1. tetragonal HfTiGe2O8 (I-4m2, No. 119): DFT (r2SCAN) size of the Ti NMR quadrupolar coupling CQ 27.4 MHz, highest pure quadrupole resonance frequency of titanium 5.87 MHz
2. tetragonal Cs2RbSr2Br7 (I4/mmm, No. 139): r²SCAN+rVV10 size of the Rb NMR quadrupolar coupling CQ 1.80 MHz, highest pure quadrupole resonance frequency of rubidium 0.899 MHz, electric field gradient Vzz at Sr -1.04 ×10²¹ V/m², Sr-site field-gradient asymmetry parameter 0.00, size of the Sr NMR quadrupolar coupling CQ 7.70 MHz, highest pure quadrupole resonance frequency of strontium 1.28 MHz